Calculated properties

rock salt NaBr in Fm-3m, under biaxial strain of +1.5% in the (111) plane by PBEsol+SOC -> calculated lowest direct bandgap 3.680 eV; vs experiment: unstrained NaBr (rock-salt, Fm-3m): band gap = 7.5 eV (approximate)
Pb2HfTiO6 in P4mm by GW (G₀W₀@PBE) -> calculated lowest direct bandgap 3.592 eV